| Formula | System | Theory | Remark | O 1s binding energy shift with respect to the pristine bulk [eV] | Initial-state component of the oxygen 1s XPS chemical shift, referenced to the defect-free host [eV] | ΔEB(O 1s) due to final-state effects (vs. the pristine host) [eV] |
|---|---|---|---|---|---|---|
| rutile tin dioxide | substitutional Hf impurity at the Sn site, charge 0, atom: O with 2 Sn at 2.05 to 2.07 Å and 1 Hf at 2.08 Å, 2.1 Å from the defect | r2SCAN ΔSCF | such values missed their lab check | -0.14 | -0.20 | 0.06 |
| B4 zinc oxide | substitutional Pb impurity at the Zn site, charge 0, atom: O with 3 Zn at 1.96 Å and 1 Pb at 2.35 Å, 2.4 Å from the defect | r2SCAN ΔSCF | such values missed their lab check | -0.54 | -0.25 | -0.29 |